DFT results

Formula; Space group; Functional; Electron effective mass for density of states calculations [m_e]; Smallest principal value of the conduction-band effective mass tensor [m_e]; Heaviest principal electron mass [m_e]; Energy separation to the next conduction band at the CBM [eV]; Hole density-of-states effective mass [m_e]; Minimum eigenvalue of the hole effective-mass tensor [m_e]
ordered Hg0.5Cd0.5I2; P-4m2; r2SCAN; 0.28; 0.27; 0.34; 1.51; 2.35; 1.06